Simulation summary

When Li4In2Al2Se3S5 in P1 ((100) in-plane biaxial strain of -0.5%) is calculated with HSE06, the theoretical lowest direct band-gap energy E_dir is 3.676 eV.

We ran GW (G₀W₀@HSE06) on aluminum bismuth selenide (AlBiSe) in Pnma (remark: doubtful) and found that its RI at 589 nm is 3.670 and its optical extinction coefficient at a wavelength of 589 nm is 0.294.

We ran PBEsol+SOC on the Co-Cu-Al compound Co5CuAl4 in P4/mmm and found that its magnetic moment is 0.08 μB per atom.

When titanium vanadium tin sulfide (TiVSn2S8) in P2/m ((001) in-plane biaxial strain of +2%) is calculated with PBEsol+DMFT, the long-time d-shell moment in the paramagnet (maximum over sites) is 0.905 μB, the largest instantaneous d-electron local moment is 1.868 μB and the quasiparticle mass enhancement is 1.765.